Computed values

| Formula | Space group | Functional | Result |
|---|---|---|---|
| orthorhombic PdTiGe | Pnma | DFT-r2SCAN | resistivity times mean free path along worst axis 198 ×10⁻¹⁶ Ω m² |
| orthorhombic PtPd<sub>8</sub>Sb<sub>2</sub> | Immm | DFT-r2SCAN | states at the Fermi level per eV per atom of its element (Pd 4d) 0.37; states at the Fermi level per eV per atom of its element (Pt 5d) 1.10; states at the Fermi level per eV per atom of its element (Sb 5s) 0.12; states at the Fermi level per eV per atom of its element (Sb 5p) 0.36 |
| monoclinic Al<sub>3</sub>Ni<sub>2</sub>Ca<sub>2</sub> | C2/m | DFT-r2SCAN | shear modulus 44.9 GPa; Young's modulus 111 GPa; Poisson ratio 0.24; density 3.53 g/cm³; hydrostatic bulk modulus 68.5 GPa; universal anisotropy index 1.2 |
| orthorhombic AlCo<sub>2</sub>La<sub>2</sub> | Cmmm | DFT-r2SCAN | states at the Fermi level 0.51 per eV per atom |
| orthorhombic Sc<sub>4</sub>CBiSb | Cmcm | DFT-r2SCAN | elastic constant (C44) 26.8 GPa; elastic constant (C55) 70.1 GPa; elastic constant (C66) 26.7 GPa |
| rhombohedral NiFe<sub>4</sub>Ge<sub>2</sub> | R-3m | DFT-r2SCAN | width of hyperbolic range 0.00 eV; mean interband ε2 from 800 to 2500 nm 27 |
| tetragonal YbLa<sub>2</sub>S<sub>4</sub> | I-42d | DFT-r2SCAN | computed least direct gap 0.42 eV; computed band gap with spin-orbit coupling 0.12 eV |
| tetragonal PtRb<sub>2</sub>Br<sub>4</sub> | I4/mmm | r2SCAN+rVV10 | quadrupole coupling size (Br) 302 MHz; highest NQR line (Br) 152 MHz |